- alpha-alumina [R-3c, No. 167], Si_O: DD-RSH-CAM (remark: the host's gap may be too wide) transition level (3+/4+) above Ev 5.66 eV, transition level (3+/4+) below Ec 4.32 eV, acceptor level (1-/0) above Ev 6.95 eV, acceptor level (1-/0) below Ec 3.03 eV, double acceptor level (2-/1-) above Ev 7.76 eV, double acceptor level (2-/1-) below Ec 2.22 eV
- monoclinic HfO2 [P21/c], Ir on Hf's site: hybrid DFT (HSE06) (remark: spin-orbit coupling matters here, and is left out; less sure for a partly filled d or f shell; a charge may not be stable; the carriers may be the host's own; the host's gap may be too narrow) triple donor level (2+/3+) above Ev 0.06 eV, triple donor level (2+/3+) below Ec 5.63 eV
- Si_W in free-standing monolayer 2H-WSe2: dielectric-dependent range-separated hybrid r2SCAN (remark: such values missed their lab check) donor level (0/1+) above Ev 0.34 eV, donor level (0/1+) below Ec 2.24 eV, vacuum-aligned ε(+1/0) -5.43 eV, acceptor level (1-/0) above Ev 1.41 eV, acceptor level (1-/0) below Ec 1.17 eV, vacuum-aligned ε(0/-1) -4.36 eV
- V_Zr in free-standing monolayer 1T-ZrS2: r2SCAN+rVV10 (remark: one charge is never the lowest in HSE06 (negative U); such values missed their lab check) acceptor level (1-/0) above Ev 1.53 eV, acceptor level (1-/0) below Ec 0.01 eV, vacuum-aligned ε(0/-1) -5.27 eV, double acceptor level (2-/1-) above Ev 0.97 eV, double acceptor level (2-/1-) below Ec 0.56 eV, vacuum-aligned ε(-1/-2) -5.83 eV
- In on Te's site in free-standing monolayer 2H-MoTe2: dielectric-dependent range-separated hybrid r2SCAN (remark: such values missed their lab check) donor level (0/1+) above Ev 0.38 eV, donor level (0/1+) below Ec 1.52 eV, vacuum-aligned ε(+1/0) -5.02 eV, acceptor level (1-/0) above Ev 1.28 eV, acceptor level (1-/0) below Ec 0.62 eV, vacuum-aligned ε(0/-1) -4.12 eV
- 4H-silicon carbide [P6_3mc, No. 186], Mg_i: HSE06 + a hydrogenic model with r2SCAN's band mass (remark: a lower state may be missing; the host's gap may be too narrow; this method missed its lab check) double donor level (1+/2+) above Ev 2.95 eV, double donor level (1+/2+) below Ec 0.19 eV, donor level (0/1+) above Ev 3.09 eV, donor level (0/1+) below Ec 0.05 eV
- alpha-germanium, I_Ge: r2SCAN with HSE06 band edges (remark: an unsure finite-size correction; spin-orbit coupling matters here, and is left out; this method missed its lab check) donor level (0/1+) above Ev 0.55 eV, donor level (0/1+) below Ec 0.21 eV
- antimony atom replacing tin in a free-standing 1T-SnS2 monolayer: r2SCAN+rVV10 (remark: such values missed their lab check) donor level (0/1+) above Ev 1.04 eV, donor level (0/1+) below Ec 0.91 eV, vacuum-aligned ε(+1/0) -6.07 eV, acceptor level (1-/0) above Ev 1.67 eV, acceptor level (1-/0) below Ec 0.28 eV, vacuum-aligned ε(0/-1) -5.44 eV